compound, symmetry, system, measured, method, remark, result
1T-cobalt ditelluride, -, "atomically thin sheet, 2-layer stack", -, LDA, -, average DOS within approximately ±0.2 eV of the Fermi level 0.607 states/eV per atom
FeB-type titanium monosilicide, "Pnma, #62", "(010) surface plane, slab thickness = 9.1 Å", -, r²SCAN, -, work function 3.94 eV
InVC2, R3m, "neutral V vacancy, 28-atom cell, from the pure elements", -, GGA-PBEsol, -, E_f 3.16 eV
titanium(III) oxide chloride (TiOCl), "Pmmn, #59", "atomically thin sheet, 2-layer stack", -, LDA, -, work function 5.47 eV
NiCoAl, "F-43m, #216", "(110) surface plane, slab thickness = 5.8 Å", -, GGA-PBE, -, net spin moment 0.53 μ_B/atom
ordered SnSe1.25S0.75, "Cm, #8", "atomically thin sheet, 1L nanosheet", -, PBE+D3(BJ), -, cleavage energy E_cl 0.35 J/m2
NbHfTe4, "P-6m2, #187", "neutral Te_Nb, 24-atom supercell", -, rev-vdW-DF2, -, average displacement of first-nearest-neighbor atoms away from the defect site 0.227 Å; maximum change in position of a host atom 0.327 Å
Sn3N4, P31c, "Ce substituting for Sn (site 1 of 2), 1 in 12", -, GGA-PBEsol, -, length of lattice vector a 9.162 Å; c 6.650 Å; mean distance between the dopant and its 4 nearest neighbours 2.195 Å; atomic volume change ΔΩ/Ω_0 1.871 %
LuTlAsCl, "R3m, #160", -, -, PBE+D3(BJ), without LO-TO splitting, maximum zone-center phonon frequency (no LO-TO splitting) 194 1/cm
ThGe2, I41/amd, "(110) surface, 7.1 Å film", -, GGA-PBEsol, -, specific surface energy 1.01 J/m2
In2PAs, Cm, under -1.5% of biaxial strain in the (10-10) plane ({211} on the underlying cubic axes), -, GGA-PBEsol, -, length of lattice vector a 7.406 Å; cell length b 4.167 Å; c 7.266 Å
ordered Mg0.5Zn0.5O, "P-4m2, #115", "neutral Mg_Zn, 32-atom supercell", "Mg0.5Zn0.5O (alloy): band gap = 4.5 eV (film, metastable solid solution)", PBE0@PBE, -, calculated max. energy gap near E_F 4.644 eV; calculated occupied-unoccupied gap 4.644 eV
BNbO4, "I4_1/amd, #141", "(110) surface plane, slab thickness = 8.7 Å", -, GGA-PBE, -, electron affinity 5.00 eV
VCr2O6, P42/mnm, "(001) surface, 12.8 Å film", -, RPBE, -, work function 4.10 eV
CoNiGeSi, P21, "(100) surface, 9.2 Å film", -, GGA-PBEsol, -, average DOS within approximately ±0.2 eV of the Fermi level 0.630 states/eV per atom
PtCuAl2, "P4mm, #99", "Ni_Pt, 1 of 8 replaced", -, BLYP, -, average DOS within approximately ±0.4 eV of the Fermi level 0.323 states/eV per atom
Ni2Au3Al3, P4mm, "(110) surface, 4.6 Å film", -, GGA-PBE, -, average DOS within approximately ±0.2 eV of the Fermi level 0.557 states/eV per atom
Fe3CoB4, Amm2, "neutral C interstitial, 24-atom cell", -, r²SCAN, doubtful, average DOS within approximately ±0.4 eV of the Fermi level 0.460 states/eV per atom; spin polarization around the Fermi energy -10.63 %; total magnetization of the cell 6.997 Bohr magnetons; largest on-site spin moment 1.374 Bohr magnetons
Pt3PdSi4, "Pm, #6", "at a (010) biaxial strain of +1%, indices referred to the ordered structure's axes", -, GGA-PBE, -, average DOS within approximately ±0.4 eV of the Fermi level 0.250 states/eV per atom
CdPbSSe, "R3m, #160", -, -, HSE06@PBE, -, calculated max. energy gap near E_F 1.049 eV; calculated occupied-unoccupied gap 1.049 eV
MoReNi4, "C2/m, #12", "(100) surface plane, slab thickness = 15.3 Å", -, GGA-PBE, -, average DOS within approximately ±0.2 eV of the Fermi level 0.909 states/eV per atom
scheelite-type zirconium orthogermanate, -, "(001) surface plane, slab thickness = 5.3 Å", -, GGA-PBEsol, -, E_vac − E_VBM 7.42 eV
Fe3Ni2, "R-3m, #166", "(0001) surface plane, slab thickness = 12.3 Å", -, GGA-PBEsol, -, net spin moment 1.92 μ_B/atom
Mo3SnS8, "P-6m2, #187", "neutral V_Mo (site 2 of 2), 36-atom supercell", -, r2SCAN+D3(BJ), -, average DOS within approximately ±0.4 eV of the Fermi level 0.114 states/eV per atom
BiSbTe3, "C2/m, #12", "atomically thin sheet, 1L nanosheet", -, PBE+D3(BJ), -, cleavage energy E_cl 0.47 J/m2
Co3Al4, "Cm, #8", "(010) surface plane, slab thickness = 4.1 Å", -, GGA-PBEsol, -, work function 4.25 eV
chalcopyrite copper indium ditelluride, -, "(110) surface plane, slab thickness = 6.6 Å", -, GGA-PBEsol, -, electron affinity 4.59 eV
In5AlP6, "Pmm2, #25", -, -, PET-OMat-S (machine-learned potential), -, G_VRH 33.46 GPa; Young's modulus (Voigt–Reuss–Hill average) 85.09 GPa; ν (Hill average) 0.272; H_V (empirical estimate) 5.053 GPa; isotropic aggregate V_P 4.986 km/s; polycrystalline transverse sound velocity 2.792 km/s
Zr4N4Cl3Br, -, "neutral Br_Cl (site 2 of 2) in a sheet, 36-atom supercell, referenced to the pure elements", -, r²SCAN, -, E_f 0.43 eV
Ga2AlAs3, "P3m1, #156", -, -, GGA-PBEsol, -, average volume per atom 23.0 Å³/atom
CoFe, -, "slab cut parallel to the (010) plane, ≈10-Å-thick layer, film plane {110} in the underlying cubic frame, outermost Fe exchanged for Mn", -, GGA-PBEsol, -, mean distance to the closest neighbouring atom 2.389 Å; thickness d from the bottommost to the topmost atom 8.308 Å; substituent–host nearest-neighbor distance in the film 2.423 Å
ordered Al0.75Ga0.25N, "Pm-3m, #221", -, -, r²SCAN, -, excess enthalpy over a mechanical mixture of Fm-3m AlN and Fm-3m GaN 33.62 meV/atom